## CaSrTe6 [P-4, #81]
AM05 results
volume: 31.1 Å³ per atom

## V2WMo [Fm-3m]
r²SCAN results
volume: 14.3 Å³ per atom

## CdMgSe3Zn [P3m1, #156]
r²SCAN results
volume: 25.9 Å³ per atom

## BiNaS2 [R-3m, #166]
SCAN+rVV10 results
volume: 30.0 Å³ per atom

## BeZn3Te4 [P-4m2], -1.2% biaxial strain in the (100) plane
LDA results
volume: 25.3 Å³ per atom

## Ti5Si [Cmmm]
PET-OMAD-S (machine-learned potential) results
volume: 15.6 Å³ per atom

## In5As3Sb2 [R3m]
PBEsol results
volume: 30.7 Å³ per atom

## Ba3SSe2 [Immm, #71]
r2SCAN+D3(BJ)+SOC results
volume: 34.9 Å³ per atom